Computed values

[r2SCAN with semicore states] a-InGaO (In:Ga = 2:1), O atom (bonded to 3 Ga at 1.84 to 2.13 Å), non-defective cell, melt-quench realization 3 (remark: such values missed their lab check; a learned potential made the glass): oxygen-17 quadrupolar coupling C_Q = 4.98 MHz
[LAK on r2SCAN geometries] reduced-density amorphous InGaZnO4 (ρ = 4.75 g cm⁻³), O atom (neighbours Ga at 1.83 Å (which has 4 O), Zn at 1.88 Å (4 O), In at 2.26 Å (5 O); 3.76 Å from the defect) at an O vacancy holding two H (charge 0; as two H on metals; the missing O was bonded to 1 In and 3 Zn; nearest metals Zn at 1.8 Å, In at 1.9 Å, Zn at 2.0 Å, Zn at 3.2 Å and Zn at 3.2 Å) (remark: such values missed their lab check; a learned potential made the glass; includes a lasting rearrangement of the glass): oxygen-17 quadrupolar coupling C_Q = 4.20 MHz, quadrupolar asymmetry parameter η_Q = 0.52